crystal & space group & method & R(450 nm) [%] & R(550 nm) [%] & R(633 nm) [%] & R(650 nm) [%] \\
\hline
SnTiNi$_2$ & Fm-3m, No. 225 & r²SCAN & 52 & 44 & 45 & 45 \\